Calculated properties

With r2SCAN+D4, we obtain for Te_Br in BaH5O3Br [#129] (1 out of 4) a net spin moment of the cell of 1 μB and a largest spin moment on one atom of 0.731 μB. With MACE-MPA-0 (machine-learned potential), we obtain for neutral V_Br (next to 3 Ca) in a sheet of Ca2MnBr6 (relative to the pure elements, supercell of 27 atoms) a formation energy of 3.0 eV. Calculations on a (111)-oriented Ca2RuH6 surface [#225] (d_slab = 16.4 Å) with HSE06 yield a distance between the film's outermost nuclei of 14.44 Å and a shortest distance between two atoms of 1.703 Å. With optPBE-vdW, we obtain for a (110)-oriented CuAsTe3 surface [#36] (d_slab = 12.4 Å) (remark: doubtful: it includes the strain energy of another functional's geometry) a surface energy of 0.3 J/m². With r2SCAN, we obtain for the (001) surface of ScPdGa [Pnma] (15.0 Å film) a work function of 4.5 eV. With PBEsol, we obtain for a neutral As vacancy in GaAl3As4 [I-42m] (32-atom cell, from the pure elements) (remark: doubtful) a formation energy of 3.7 eV. Calculations on a sheet of CaO4Cl2 [#68] (1L) with rMS-RPBEl yield an ionization energy of 4.7 eV. With PET-OMAD-S (machine-learned potential), we obtain for a (001)-oriented Nb3Ga2C surface [#213] (d_slab = 5.3 Å) a surface energy of 2.4 J/m². Calculations on a (100)-oriented BaIr2In5 surface [#71] (d_slab = 10.9 Å) with PBEsol yield a surface energy of 1.0 J/m². Calculations on Cd2ZnSeTe2 [#8] with HSE03 yield a computed smallest direct gap of 1.367 eV. Calculations on a (010)-oriented In5PAs4 surface [#44] (d_slab = 10.7 Å) with HSE03 yield a computed smallest direct gap of 1.252 eV. Calculations on In_Pb (site 2 of 2) in Pb2TiSnO6 [#146] (1 out of 8) with r2SCAN (remark: doubtful: a label or description may not fit the structure that was computed) yield a mean distance from the doped site to its 3 nearest neighbours of 2.084 Å and a change in volume per atom of -3.643 %. Calculations on a (110)-oriented TaNbW2 surface [#123] (d_slab = 11.3 Å) with HSE06 yield a work function of 4.9 eV. Calculations on Ti5In4 [#139] with r2SCAN yield a volume of 19 Å³ per atom. With PBEsol, we obtain for the (100) surface of Ta2SnSe4 [Imm2] (8.5 Å film) a work function of 4.2 eV. Calculations on the (110) surface of CoNi3Cu2 [P4mm] (3.5 Å film) with r2SCAN yield a work function of 4.8 eV.